a-SiO2 with an OH site density of 4.1 sites/nm², reaction O-H* + AlMe2(OiPr) → O-AlMe(OiPr)* + CH4 (AlMe2(OiPr) = isopropoxodimethylaluminium) at a full inhibitor layer of acetic acid (bound by AcOH + OH* → C2H3O2* + H2O; 3.4 per nm²), less one molecule per cell,, lateral cell area: 1.45 nm² / r2SCAN+rVV10 (remark: not checked against measurements; one patch of a glass that a learned potential made; the slab has a lower form) / ΔE_TS (vs. separated reactants): -0.58 eV / activation barrier from the adsorbed state: 0.86 eV / ΔE_TS, inhibited minus uninhibited surface, each at its best site: 0.63 eV / energy change of reaction from isolated reactants to adsorbed products: -2.30 eV / reaction energy from the separated reactants to the separated products: -2.65 eV